Crystal & Symmetry & Case & Theory & Remark & Result & measured \\
\hline
Al2CuPt2 & P3m1 & - & PET-OMat-S (machine-learned potential) & - & bulk modulus B0 149 GPa & - \\
cadmium cyanamide & R-3m & - & PBEsol & doubtful: two programs disagree under PBEsol & κ_lat ⊥ c at room temperature 5.512 W m⁻¹ K⁻¹; lattice contribution to the c-axis thermal conductivity at room temperature 6.672 W m⁻¹ K⁻¹ & - \\
Pd2KH & Fd-3m & - & PBEsol & without LO-TO splitting & highest Γ-point phonon frequency 1252 cm-1 & - \\
Zn3BeSeTe3 & Pmm2 & - & PBEsol & - & orientationally averaged electronic relative permittivity εr,∞ 8.363; direction-averaged n(0) 2.892 & - \\
WAlScO6 & P-31c & - & PBEsol & - & volume per atom 10.7 Å3/atom & - \\
Sm2ZnAl & Cmmm & - & r2SCAN & - & electronic DOS in a window of about ±0.4 eV centered on the Fermi energy 1.818 states/eV per atom; spin polarization near EF 68.05 %; largest on-site spin moment 5.374 Bohr magnetons & - \\
Zr2TiNiSi4 & Pm & - & PBEsol & - & volume per atom 15.2 Å3/atom & - \\
ordered MgSb0.5As1.5 & C2 & - & SevenNet-0 (machine-learned potential) & - & E_form -0.27 eV atom⁻¹ & - \\
AlB2-type niobium diboride & P6/mmm & - & LDA (VWN) & - & calculated VBM–CBM gap 0.00 eV & band gap = 0 eV (AlB2 type, a metal, no gap) \\
Cu2ScLaO4 & P-3m1 & - & EV93 & - & calculated smallest direct gap 2.311 eV & - \\
Ga2FeSi & P6_3/mmc & - & HSE06 & - & frequency of the lowest Γ-point optical mode (negative values denote imaginary frequencies) 102.1 cm-1 & - \\
ordered Ta2W0.5Mo0.5 & P4/mmm & - & PET-MAD-S 1.6 (machine-learned potential) & without LO-TO splitting & highest Γ-point phonon frequency 195 cm-1 & - \\
Hf2CS & R3m & - & PET-OMat-S (machine-learned potential) & - & polycrystalline shear modulus in the Voigt-Reuss-Hill approximation 125.9 GPa; E_VRH 304.9 GPa; elastic stiffness coefficient c11 327.5 GPa; elastic stiffness coefficient c12 95.19 GPa; elastic stiffness coefficient c13 101.0 GPa; elastic stiffness coefficient c33 333.8 GPa & - \\
K2TeBr4 & I4/mmm & - & BEEF-vdW & - & elastic stiffness coefficient c33 18.60 GPa; elastic stiffness coefficient c44 3.24 GPa; Poisson's ratio (Hill) 0.292; aggregate compressional wave velocity VP 2.314 km/s; transverse acoustic velocity vT in polycrystalline form 1.255 km/s; ΘD (elastic) 123.0 K & - \\
ordered Ag2ZnSiSe2.5S1.5 & P1 & - & PET-OMAD-S (machine-learned potential) & - & polycrystalline shear modulus in the Voigt-Reuss-Hill approximation 18.68 GPa; E_VRH 50.76 GPa; Γ-point frequency of the computational cell's topmost phonon branch 485.0 cm-1; E_mix (ref. Ag2ZnSiS4 and Ag2ZnSiSe4, both Pc) -1.426 meV atom⁻¹; Poisson's ratio (Hill) 0.358; aggregate compressional wave velocity VP 4.040 km/s & - \\
ZrRh2Pd & P4/mmm & on the lattice of TiRh2Pd & WC & - & electronic DOS in a window of about ±0.2 eV centered on the Fermi energy 0.804 states/eV per atom; Fermi-surface average of vF 4.236 10⁵ m/s & - \\